{"compound": "beta-FeP₄", "system": "T/K = 300", "method": "DFT (r2SCAN)", "frequency below which heat is carried (50%) [cm-1]": 128, "frequency below which heat is carried (90%) [cm-1]": 241}
{"compound": "SnP₂Se₃S₃", "space_group": "R3", "system": "T/K = 300", "method": "r²SCAN+rVV10", "frequency below which heat is carried (50%) [cm-1]": 32, "frequency below which heat is carried (90%) [cm-1]": 61}
{"compound": "AlInBaF₆", "space_group": "P3m1", "system": "T/K = 300", "method": "DFT (r2SCAN)", "frequency below which heat is carried (50%) [cm-1]": 66, "frequency below which heat is carried (90%) [cm-1]": 397}
{"compound": "MgBa₂TeO₆", "space_group": "Fm3̄m", "system": "T/K = 300", "method": "DFT (r2SCAN)", "frequency below which heat is carried (50%) [cm-1]": 68, "frequency below which heat is carried (90%) [cm-1]": 186}
{"compound": "Cu₃CaO₄", "space_group": "Pm3̄n", "system": "T/K = 300", "method": "DFT (r2SCAN)", "frequency below which heat is carried (50%) [cm-1]": 92, "frequency below which heat is carried (90%) [cm-1]": 231}
{"compound": "AuCaSrAs", "space_group": "F4̄3m", "system": "T/K = 300", "method": "r²SCAN+rVV10", "frequency below which heat is carried (50%) [cm-1]": 36, "frequency below which heat is carried (90%) [cm-1]": 154}
{"compound": "Ba3CaFe2O9", "space_group": "P63/mmc", "system": "at 600 K", "method": "r²SCAN+U", "frequency below which heat is carried (50%) [cm-1]": 60, "frequency below which heat is carried (90%) [cm-1]": 305}
{"compound": "ZrCa₆O₈", "space_group": "Fm3̄m", "system": "T/K = 300", "method": "DFT (r2SCAN)", "frequency below which heat is carried (50%) [cm-1]": 76, "frequency below which heat is carried (90%) [cm-1]": 202}
{"compound": "MoHgO₄", "space_group": "C2/c", "system": "T/K = 300", "method": "DFT (r2SCAN)", "frequency below which heat is carried (50%) [cm-1]": 44, "frequency below which heat is carried (90%) [cm-1]": 264}
{"compound": "ilmenite NiTiO3", "space_group": "R-3", "system": "at 300 K", "method": "r²SCAN+U", "frequency below which heat is carried (50%) [cm-1]": 80, "frequency below which heat is carried (90%) [cm-1]": 219}
{"compound": "CeLa₃Na₄S₈", "space_group": "R3̄m", "system": "T/K = 600", "method": "r²SCAN+rVV10", "frequency below which heat is carried (50%) [cm-1]": 57, "frequency below which heat is carried (90%) [cm-1]": 106}
{"compound": "BeCdTe₂", "space_group": "I4̄2d", "system": "T/K = 300", "method": "r²SCAN+rVV10", "frequency below which heat is carried (50%) [cm-1]": 28, "frequency below which heat is carried (90%) [cm-1]": 96}